Computed values

r²SCAN molecular dynamics predicts that one impact of a neutral 75 eV Ar atom on fluorine-terminated silicon (100) in the 2×1 reconstruction (one F at each end of every dimer) (incident along the normal, aimed at a point 0.1 Å from the middle of the widest gap between the top atoms, on a line that passes 1.89 Å from Si 1.2 Å below the top and 0.15 Å from Si 2.5 Å below the top, slab at 0 K, depths below the host's highest atom, negative above it) (remark: one trajectory, not a mean) has a gain in potential energy (at 0.7 fs) of -0.03 eV, a gain in potential energy (at 4.1 fs) of 0.01 eV, a gain in potential energy (at 7.5 fs) of 0.10 eV, a gain in potential energy (at 10.9 fs) of 0.23 eV, a gain in potential energy (at 14.4 fs) of 0.75 eV and a gain in potential energy (at 17.8 fs) of 2.97 eV.
r²SCAN molecular dynamics gives one impact of a neutral 25 eV Ar atom on β-Si3N4 (0001) face with 6.0 NH2/nm² plus 6.0 NH/nm², after 6.0/nm² of the NH2 were swapped for Cl (incident along the normal, on a line that passes 0.08 Å from H 0.7 Å above the top and 0.49 Å from N 0.1 Å below the top, slab at 0 K, depths below the host's highest atom, negative above it) (remark: one trajectory, not a mean) a gain in potential energy (at 35.9 fs) of 11.78 eV, a gain in potential energy (at 44.3 fs) of 10.49 eV, a gain in potential energy (at 87.8 fs) of 14.21 eV, a gain in potential energy (at 123.7 fs) of 12.33 eV, a gain in potential energy (at 169.5 fs) of 7.88 eV and a gain in potential energy (at 199.6 fs) of 8.87 eV.
r²SCAN molecular dynamics predicts that the recoil ejection of HfF from the surface of reconstructed a-HfO2 surface with F (kick along the outward normal to the group HfF as a whole with ligands that it shared with its neighbours, which has 4 Hf-O, 2 Hf-F and 1 F-Hf bonds to the surface and whose Hf lies 3.49 Å below the highest atom, 1.19 nm² cell at 0 K, one trajectory after a recoil of 26.12 eV) (remark: a learned potential made the glass) has a gain in potential energy (at 97.76 fs) of 10.21 eV, a gain in potential energy (at 117.91 fs) of 11.84 eV, a gain in potential energy (at 138.57 fs) of 12.39 eV, a gain in potential energy (at 159.58 fs) of 13.53 eV, a gain in potential energy (at 180.8 fs) of 14.87 eV and a gain in potential energy (at 204.5 fs) of 16.49 eV.